We ran r2SCAN meta-GGA on Ga7O28Si8W (-111) (P1, no. 1) (remark: may be polar) and found that its surface energy γ is 1.10 J/m^2.

We ran r²SCAN+rVV10 on As4Hg3Sb2 (11-1) (C2/c, no. 15) and found that its surface energy γ is 0.48 J/m^2.